When Mo2Ir3Zn (P4/mmm) is calculated with vdW-DF-cx, the DOS near EF (about ±0.2 eV) is 0.547 states/eV per atom.